DFT-r2SCAN run on amorphous 2:3:1 indium-gallium-zinc oxide, In atom (bonded to 5 O; 3.64 Å from the defect) at an O vacancy holding one H (charge -1; as H on metal; the missing O was bonded to 2 In and 2 Ga; nearest metals Ga at 1.8 Å, In at 2.4 Å, Ga at 2.5 Å, In at 3.1 Å and In at 3.3 Å) (remark: not checked against measurements; a learned potential made the glass; it may ionize in a larger cell; metals trap two of the electrons, and in HSE06 such forms are almost never as stable as charge +1; without the cell's charged background, about 0.2 eV higher per unit of positive charge; with the core hole its sign may differ) finished: initial-state In 1s binding-energy shift (relative to its element's mean in the defect-free film) = 0.25 eV, initial-state In 1s binding-energy shift (relative to the same atom without the defect) = 0.06 eV
optB88-vdW//rev-vdW-DF2 run on the reaction Ru(dmpd)2* → Ru(CH3C(CH)CHC(CH2)CH3)(dmpd)* + H* on Ru(10-15) precovered with 5.9 NH per nm², 1.69 nm² cell, dmpd: 2,4-dimethylpentadienyl (remark: the same calculation in rev-vdW-DF2 missed its lab check on clean surfaces' barriers; the layer rearranges into a higher form than its reference, and a lower one may exist; the search may have missed a lower arrangement of the layer) finished: activation barrier from the adsorbed reactant = 0.40 eV, energy of the transition state relative to the gas-phase reactant = -1.32 eV